We ran r2SCAN on Mg at the Hf position next to Sc at the Hf position in HfZrO4 (HZO) [No. 7] (modeled as an ordered alloy) and found that its trap level Et − Ev (−/3−) is 0.81 eV.